With hybrid DFT (HSE06), we obtain for substitutional As on the Ga site near the interface of Al2O3 on cation-terminated In0.5Ga0.5As(001) (9.3 Å into the In0.5Ga0.5As from interface 2, the lower cation-terminated (001) face of In0.5Ga0.5As against Al2O3, at a site bonded to 4 As) (remark: one site in one model; shallow levels aren't counted) an energetically favoured charge state with E_F at the top of the In0.5Ga0.5As valence band of 2 e and a most stable defect charge when the Fermi energy is at the bottom of the In0.5Ga0.5As conduction band of 0.00 e.